DFT results

r2SCAN predicts that KAgO2 [Pmmm, orthorhombic] (-1% biaxial strain in the (001) plane) has an electron effective mass of 0.76 m_e.